DFT results

- CeCrB2O6 (space group #148): r2SCAN+U shear modulus G 59 GPa, elastic modulus (E) 157 GPa
- NbAg3Te2Se2 (space group #35): r2SCAN+rVV10 shear modulus G 11 GPa, elastic modulus (E) 29 GPa
- Bi3TeO9B (space group #173): r²SCAN shear modulus G 37 GPa, elastic modulus (E) 95 GPa
- RuHfGe2 (space group #55): GGA-PBEsol shear modulus G 90 GPa, elastic modulus (E) 232 GPa
- ZrCuGa (space group P63/mmc): r²SCAN shear modulus G 73 GPa, elastic modulus (E) 186 GPa
- Mo7Ta (space group #71): r²SCAN shear modulus G 121 GPa, elastic modulus (E) 314 GPa
- MoZrN2 (space group #166): r²SCAN shear modulus G 117 GPa, elastic modulus (E) 311 GPa
- Sn4La3 (space group #63): r²SCAN shear modulus G 33 GPa, elastic modulus (E) 83 GPa
- Pd(AsF6)2 (space group P-1): r2SCAN+rVV10 shear modulus G 16 GPa, elastic modulus (E) 40 GPa
- Ta2Ti (space group #136): r²SCAN shear modulus G 40 GPa, elastic modulus (E) 112 GPa
- Al2CoY (space group #63): r2SCAN+rVV10 shear modulus G 52 GPa, elastic modulus (E) 133 GPa
- WInO4 (space group #2): r2SCAN+rVV10 shear modulus G 79 GPa, elastic modulus (E) 208 GPa